Simulation summary

Formula  Symmetry  System  Functional  Remark  Result
cubic Laves phase ZrW<sub>2</sub>  -  -  SCAN  -  density of states within about 0.4 eV of the Fermi level 0.475 states/eV per atom
TaPt3SSe7  P3m1  neutral Pt vacancy (site 3 of 3), 36-atom cell  r2SCAN+rVV10  -  density of states within about 0.4 eV of the Fermi level 0.450 states/eV per atom
W3MoS4Te4  Pm  -  r2SCAN meta-GGA  doubtful  density of states within about 0.4 eV of the Fermi level 0.243 states/eV per atom
VWS4  P-6m2, hexagonal  -  PBE+D3(BJ)  -  density of states within about 0.4 eV of the Fermi level 0.297 states/eV per atom; spin polarisation near the Fermi level -19.48 %; largest spin moment on one atom 0.691 μB
ZrTi<sub>5</sub>N<sub>6</sub>  P-3m1  -  DFT-LDA  -  density of states within about 0.4 eV of the Fermi level 0.389 states/eV per atom
TiTaC2  R-3m  N substituting for C, 1 in 14  SCAN  -  density of states within about 0.4 eV of the Fermi level 0.292 states/eV per atom
TiGeSi  Fdd2  gallium substitutional on silicon (GaSi), 1 out of 12  r2SCAN meta-GGA  -  density of states within about 0.4 eV of the Fermi level 0.353 states/eV per atom
breithauptite (NiSb)  P6<sub>3</sub>/mmc  (11-20) face, 3.9-Å-thick slab  r2SCAN meta-GGA  -  density of states within about 0.4 eV of the Fermi level 0.502 states/eV per atom
B1 NbC  -  -  SCAN  -  density of states within about 0.4 eV of the Fermi level 0.355 states/eV per atom
HfTiSe2Te2  P3m1  Sb substituting for Te (next to 3 Ti), 1 in 8  r2SCAN+rVV10  -  density of states within about 0.4 eV of the Fermi level 0.312 states/eV per atom
Hf<sub>2</sub>ZrTiSi<sub>4</sub>  Pm  bismuth substitutional on silicon (BiSi) (site 1 of 4), 1 out of 16  DFT (PBE)  -  density of states within about 0.4 eV of the Fermi level 0.357 states/eV per atom
Hf<sub>2</sub>Ti<sub>2</sub>C<sub>3</sub>N  R-3m  phosphorus substitutional on carbon (PC) (next to 6 Hf), 16.7% P-doped  DFT-LDA  -  density of states within about 0.4 eV of the Fermi level 0.284 states/eV per atom
Ti<sub>3</sub>VO<sub>8</sub>  Cmmm  -  DFT-LDA  doubtful  density of states within about 0.4 eV of the Fermi level 0.292 states/eV per atom
Re2AlB2  Cmmm  neutral B vacancy, 25-atom cell  DFT (PBEsol)  -  density of states within about 0.4 eV of the Fermi level 0.302 states/eV per atom
W<sub>2</sub>Ti<sub>2</sub>C<sub>3</sub>Si  P-3m1  niobium substitutional on tungsten (NbW) (6-fold site), 8.33% Nb-doped  r2SCAN meta-GGA  -  density of states within about 0.4 eV of the Fermi level 0.381 states/eV per atom
TaNbRu<sub>6</sub>  P4/mmm  -  rev-vdW-DF2  -  density of states within about 0.4 eV of the Fermi level 1.052 states/eV per atom
TiHfCN  R-3m  neutral N-on-C antisite, 32-atom cell  DFT (PBEsol)  -  density of states within about 0.4 eV of the Fermi level 0.314 states/eV per atom
delta-HfN  -  tin substitutional on hafnium (SnHf), 12.5% Sn-doped  DFT (PBE)  -  density of states within about 0.4 eV of the Fermi level 0.301 states/eV per atom
Pt  Fm-3m  neutral interstitial hydrogen (H<sub>i</sub>), 27-site supercell  MS2  -  density of states within about 0.4 eV of the Fermi level 1.448 states/eV per atom
A15 Nb<sub>3</sub>Ga  -  -  DFT (PBEsol)  -  density of states within about 0.4 eV of the Fermi level 1.269 states/eV per atom
MgFeB<sub>4</sub>  P6/mmm  indium substitutional on magnesium (InMg), 1 out of 4  DFT-LDA  -  density of states within about 0.4 eV of the Fermi level 0.512 states/eV per atom; spin polarisation near the Fermi level -21.53 %; net spin moment of the cell 9.202 μB; largest spin moment on one atom 2.018 μB
Ti4Ta2NbMoC8  Pm  -  LAK  -  density of states within about 0.4 eV of the Fermi level 0.294 states/eV per atom
Pt4Ni4Ge3Si5  Pm  Fe substituting for Ni (next to 4 Pt and 6 Si), 1 in 8  DFT (PBEsol)  -  density of states within about 0.4 eV of the Fermi level 0.279 states/eV per atom
Ti2TaNbSi8  Cm  neutral Si vacancy (site 4 of 6), 24-atom cell  DFT (PBEsol)  -  density of states within about 0.4 eV of the Fermi level 0.291 states/eV per atom